| crystal | symmetry | system | functional | result |
|---|---|---|---|---|
| SnSi2Te6 | C2/c, No. 15 | - | r2SCAN+rVV10 shifted to the HSE06 gap | calculated onset–gap separation (E_onset − E_gap) 0.29 eV; direct absorption onset at α = 10 μm⁻¹ 1.15 eV; direct absorption coefficient at 589 nm 28 per μm; photovoltaic efficiency limit of a 0.5 μm film from direct optical transitions 15.6 % |
| Ca2CoHfO6 | P21/c, No. 14 | - | r2SCAN+U | Co spin moment magnitude (with SOC) 1.00 Bohr magnetons |
| LaGaSi | P63/mmc | - | r2SCAN | optical reflectivity R at 450 nm 41 %; optical reflectivity R at 550 nm 50 %; optical reflectivity R at 633 nm 53 %; optical reflectivity R at 650 nm 53 % |
| SrCa2WO6 | R3, No. 146 | - | r2SCAN | E above hull 81 meV per atom; E_coh 6.08 eV/atom; ρ 5.23 g/cm³; formation energy with SOC -2.976 eV/atom |
| Na3PdO4 | P2/c, No. 13 | - | r2SCAN | intraband plasma frequency 1.02 eV; Fermi-surface rms average of v_F 0.93 ×10⁵ m/s; ρ_0 × λ 46.8 ×10⁻¹⁶ Ω m²; smallest principal plasma frequency 0.86 eV; ħω_p (max) 1.13 eV; best-axis ρλ 39.7 ×10⁻¹⁶ Ω m² |
| Ta2CSb2 | R-3m | 121Sb Mössbauer spectrum | r2SCAN+rVV10 | isomer shift (IS) at the Sb site relative to InSb -2.63 mm/s; e²qQ for Sb 14.49 mm/s; EFG tensor eigenvalue V_zz for Sb -33.1 ×10²¹ V/m²; antimony electric field gradient (EFG) asymmetry parameter 0.00 |
| Er(SeO3)Cl | Pnma, No. 62 | - | r2SCAN | elastic tensor component C44 22.6 GPa; elastic tensor component C55 41.6 GPa; elastic tensor component C66 6.9 GPa |
| C19H12ClF3O3 | P-1, No. 2 | - | r2SCAN+rVV10 shifted to the HSE06 gap | n(589 nm) at 36° from the a axis 1.53; index of refraction at 589 nm along a principal axis tilted 33° from b 1.92; RI at 589 nm (30° from the c axis) 2.31 |
| Mg3Cr2Si3O12 | Ia-3d, No. 230 | - | r2SCAN+U | electron DOS mass m_de 32 mₑ; electron effective density of states (Nc) at 300 K 4.5e+21 per cm³; energy offset of the next same-spin conduction band 0.00 eV; valence-band hole effective mass 4.8 mₑ; valence-band density-of-states effective mass 6.5 mₑ; effective valence band density of states (300 K) 4.2e+20 per cm³ |
| Li2MnV2S6 | C2/m | - | HSE06 | calculated bandgap 0.05 eV |
| La4CrOS6 | Cm, No. 8 | - | r2SCAN | net magnetization 0.00 μB per atom |
| K5Br4F | I4/mmm, No. 139 | - | r2SCAN+rVV10 shifted to the HSE06 gap | direct absorption onset at α = 1 μm⁻¹ 5.49 eV; calculated onset–gap separation (E_onset − E_gap) 0.13 eV; direct absorption onset at α = 10 μm⁻¹ 6.63 eV; direct absorption coefficient at 589 nm 0.00 per μm; photovoltaic efficiency limit of a 0.5 μm film from direct optical transitions 0.0 % |
| Ta2MnRh | P4/mmm, No. 123 | - | r2SCAN | optical reflectivity R at 450 nm 58 %; optical reflectivity R at 550 nm 57 %; optical reflectivity R at 633 nm 56 %; optical reflectivity R at 650 nm 56 % |
| Au4Ga3Sn3 | P3m1, No. 156 | - | r2SCAN | mean Bader atomic volume of gold 24.6 Å^3; mean Bader atomic volume of gallium 17.0 Å^3; mean Bader atomic volume of tin 21.9 Å^3 |
| CsHg5Cl11 | C2/m, No. 12 | - | HSE06 | calculated smallest direct band-gap energy E_g,dir 4.18 eV; calculated band gap including spin-orbit coupling 3.90 eV; calculated spin-orbit-corrected direct band-gap energy 4.15 eV |
| K2ScIO6 | R-3m, No. 166 | - | r2SCAN | formation energy per atom -1.80 eV/atom |